{"formula": "SrIr3Sn2", "sg": "P6/mmm", "xc": "r²SCAN", "worst-axis ρ_0λ [×10⁻¹⁶ Ω m²]": 36.4}
{"formula": "orthorhombic scandium palladium sulfide (Sc3PdS)", "sg": "Cmcm", "xc": "r²SCAN", "worst-axis ρ_0λ [×10⁻¹⁶ Ω m²]": 51.3}
{"formula": "tetragonal AsNi9Sb2", "sg": "P4/mmm", "xc": "r²SCAN", "worst-axis ρ_0λ [×10⁻¹⁶ Ω m²]": 14.1, "transport spin polarization [%]": 26}
{"formula": "monoclinic barium lanthanum aluminum arsenide (Ba2LaAl2As4)", "sg": "C2/m", "xc": "r²SCAN+rVV10", "worst-axis ρ_0λ [×10⁻¹⁶ Ω m²]": 85.5}
{"formula": "trigonal platinum tin telluride (Pt2SnTe3)", "sg": "P-3m1", "xc": "r²SCAN+rVV10", "worst-axis ρ_0λ [×10⁻¹⁶ Ω m²]": 30.7}
{"formula": "MnNi7As2", "sg": "I4/mmm", "xc": "r²SCAN", "worst-axis ρ_0λ [×10⁻¹⁶ Ω m²]": 23.6}
{"formula": "monoclinic barium yttrium fluoride (Ba2YF8)", "sg": "C2/m", "xc": "r²SCAN", "worst-axis ρ_0λ [×10⁻¹⁶ Ω m²]": 194, "transport spin polarization [%]": -100}
{"formula": "tetragonal gadolinium iridium silicide (GdIrSi3)", "sg": "I4mm", "xc": "r²SCAN", "worst-axis ρ_0λ [×10⁻¹⁶ Ω m²]": 24.2}
{"formula": "rhombohedral Co-Pd-Ag compound CoPd2Ag", "sg": "R-3m", "xc": "r²SCAN", "worst-axis ρ_0λ [×10⁻¹⁶ Ω m²]": 13.9, "transport spin polarization [%]": 29}
{"formula": "Li3Rh2Zn", "sg": "Fddd", "xc": "r²SCAN", "worst-axis ρ_0λ [×10⁻¹⁶ Ω m²]": 39.2}
{"formula": "rhombohedral niobium vanadium carbide (NbVC2)", "sg": "R-3m", "xc": "r²SCAN", "worst-axis ρ_0λ [×10⁻¹⁶ Ω m²]": 11.1}
{"formula": "tetragonal Mg-In-Al compound Mg3In4Al", "sg": "I4/mmm", "xc": "r²SCAN", "worst-axis ρ_0λ [×10⁻¹⁶ Ω m²]": 12.0}